FeRu2Ta in Fm-3m, neutral Fe antisite on the Ta site (Fe(Ta)), 32-site supercell, all Δμ = 0 relative to the elemental phases by GGA-PBEsol -> defect formation enthalpy ΔH_f 1.60 eV
Mo3Zr3N4 in R32, neutral vacant N site (Va(N)) (site 2 of 2), 40-site supercell, all Δμ = 0 relative to the elemental phases by r²SCAN -> defect formation enthalpy ΔH_f 2.66 eV
Pt8LaCa3 in P1, neutral vacant Pt site (Va(Pt)) (site 4 of 4), 36-site supercell, all Δμ = 0 relative to the elemental phases by MACE-MPA-0 (machine-learned potential) -> defect formation enthalpy ΔH_f 2.23 eV
InNaSb in P1, neutral interstitial Na (Na(i)), 36-site supercell, all Δμ = 0 relative to the elemental phases by GGA-PBEsol (remark: doubtful) -> defect formation enthalpy ΔH_f -0.56 eV
Y5Ag2In in I4/mcm, neutral In vacancy, 32-atom cell, from the pure elements by BEEF-vdW (remark: doubtful: it includes the strain energy of another functional's geometry) -> defect formation enthalpy ΔH_f 2.43 eV
GeSi12C3 in P1, neutral vacant Si site (Va(Si)) (site 6 of 12), 32-site supercell, all Δμ = 0 relative to the elemental phases by r²SCAN -> defect formation enthalpy ΔH_f 1.84 eV
Cr3Mn3O8 in C2/m, neutral Mn vacancy (4-fold site), 28-atom cell, from the pure elements by r2SCAN+rVV10 (remark: not the ground state; doubtful: it includes the strain energy of another functional's geometry) -> defect formation enthalpy ΔH_f 3.20 eV
AlSc6N7 in C2/m, neutral vacant N site (Va(N)) (site 3 of 4), 42-site supercell, all Δμ = 0 relative to the elemental phases by r²SCAN -> defect formation enthalpy ΔH_f 4.11 eV
Au5Ba4Ge3 in Cm, neutral vacant Ge site (Va(Ge)) (next to 3 Au), 36-site supercell, all Δμ = 0 relative to the elemental phases by optB88-vdW (remark: doubtful: it includes the strain energy of another functional's geometry) -> defect formation enthalpy ΔH_f 1.47 eV
AlVLa3S7 in P63, neutral vacant S site (Va(S)) (site 1 of 3), 24-site supercell, all Δμ = 0 relative to the elemental phases by GGA-PBEsol (remark: not the ground state) -> defect formation enthalpy ΔH_f 3.68 eV
Ag2CaSrAs2 in P-3m1, neutral As antisite on the Ag site (As(Ag)), 24-site supercell, all Δμ = 0 relative to the elemental phases by HSE (remark: doubtful: it includes the strain energy of another functional's geometry) -> defect formation enthalpy ΔH_f 1.12 eV
Hg3Se2Te in Pmm2, neutral vacant Se site (Va(Se)) (site 1 of 3), 24-site supercell, all Δμ = 0 relative to the elemental phases by HSE (remark: doubtful: it includes the strain energy of another functional's geometry) -> defect formation enthalpy ΔH_f 1.85 eV
O2I in P21/c, neutral O interstitial, 24-atom cell, O-rich by HSE06+D3(BJ) (remark: doubtful: it includes the strain energy of another functional's geometry) -> defect formation enthalpy ΔH_f 0.47 eV
Ti2HfN4 in Cmcm, neutral He interstitial defect (He(i)), 42-site supercell, all Δμ = 0 relative to the elemental phases by PET-OMat-S (machine-learned potential) -> defect formation enthalpy ΔH_f 3.21 eV
Hf4SSe5Te2 in P3m1, neutral Se antisite on the Te site (Se(Te)) (site 1 of 2), 36-site supercell, all Δμ = 0 relative to the elemental phases by PET-MAD-S 1.6 (machine-learned potential) (remark: doubtful: it includes the strain energy of another functional's geometry) -> defect formation enthalpy ΔH_f -0.90 eV
Ga8N7P in Cm, neutral vacant Ga site (Va(Ga)) (site 2 of 6), 32-site supercell, all Δμ = 0 relative to the elemental phases by GGA-PBEsol (remark: doubtful) -> defect formation enthalpy ΔH_f 3.67 eV